Calculated properties

We ran vdW-DF-cx on LaIrSi [P4/nmm] and found that its ΔH_f is -0.92 eV atom⁻¹. We ran MS1 on Zr2GaBi3 [P-4m2] (remark: doubtful: it includes the strain energy of another functional's geometry) and found that its ΔH_f is -0.40 eV atom⁻¹. When TaW2Ti2 [I4/mmm] is calculated with r²SCAN+SOC, the ΔH_f is 0.03 eV atom⁻¹. We ran optB88-vdW on Pb3GeSn2 [P3m1] and found that its ΔH_f is 0.16 eV atom⁻¹. When Sr2Mg2Au2SiGe3 [C2] is calculated with DFT (r2SCAN), the ΔH_f is -0.57 eV atom⁻¹. When Si6SnC2Ge3 [Fmm2] is calculated with DFT (r2SCAN), the ΔH_f is 0.30 eV atom⁻¹. When Ag2Ga2SSe3 [R3m] is calculated with HSE06+D3(BJ) (remark: doubtful: it includes the strain energy of another functional's geometry), the ΔH_f is 0.01 eV atom⁻¹. When SiGeN2 [Pmn21] is calculated with DFT-PBEsol, the ΔH_f is -0.51 eV atom⁻¹. We ran DFT (r2SCAN) on Cu2Ga [P-3m1] and found that its ΔH_f is -0.08 eV atom⁻¹. When SrCu4In [F-43m] is calculated with MS-PBEl (remark: doubtful: it includes the strain energy of another functional's geometry), the ΔH_f is -0.05 eV atom⁻¹. When C2H3AgClN [P21/m] is calculated with DFT (LDA), the ΔH_f is -0.10 eV atom⁻¹. When CsRbSiH6 [F-43m] is calculated with RPA@r²SCAN, the ΔH_f is -0.25 eV atom⁻¹.